| formula | theory | binding of CO [kJ/mol] | binding of CO2 [kJ/mol] | density [g/cm³] | largest sphere that passes [Å] |
|---|---|---|---|---|---|
| Ag-[B]-CHA zeolite with 1 Ge | PBE-D3 | 103 | 33.5 | 1.82 | 3.2 |